Calculated properties

We ran PET-OMAD-S (machine-learned potential) on Pd2GeSi (P21, no. 4) (+0.8% isotropic strain within the (001) plane) and found that its V/N is 15 Å³/atom.
We ran SevenNet-l3i5 (machine-learned potential) on NiPd2Ge2Si (P-4m2, no. 115) and found that its V/N is 15 Å³/atom.